Computed values

Compound & Space group & System & Functional & Result \\
\hline
CdSbP & P3m1 & - & r²SCAN+rVV10 & K$_0$ 60 GPa \\
ordered Ge$_{0.5}$Si$_{2.5}$N$_4$ & F$\bar{4}$3m & -0.8% uniaxial strain along [111] & PET-OMat-S (machine-learned potential) & energy difference ΔE with respect to the unstrained lattice 1.181 meV atom⁻¹; σ (uniaxial, tension positive) -5.394 GPa \\
ordered InAs$_{0.8}$Sb$_{0.2}$ & R3m & - & hybrid DFT (HSE06) & cell volume per atom 29.8 A^3/atom \\
ordered Sc$_{0.25}$Ga$_{0.25}$Al$_{0.5}$N & P$\bar{4}$2m & -1.5% uniaxial strain along [001] & MACE-MPA-0 (machine-learned potential) & cell volume per atom 11.8 A^3/atom \\